Calculated properties

In2Ni2Te in P-6m2, hexagonal; PET-OMat-S (machine-learned potential); frequency of the lowest Γ-point optical mode (negative values denote imaginary frequencies) 36.98 1/cm
GeLa2Pt in Amm2, orthorhombic; PET-OMat-S (machine-learned potential) (remark: without LO-TO splitting); highest-frequency Γ mode without LO–TO splitting 148 1/cm
GaIn6LuN8 in P3m1, trigonal; hybrid DFT (HSE06); calculated bandgap energy 1.13 eV
ordered WVS0.5Se3.5 in P3m1, trigonal; rVV10; compression modulus 48 GPa